Simulation summary

crystal & symmetry & case & theory & density of states within about 0.4 eV of the Fermi level [states/eV per atom] \\
\hline
La3PdGe3 & Imm2 & neutral La vacancy (next to 5 Ge and 2 Pd), 35-atom cell & HSE06 & 0.511 \\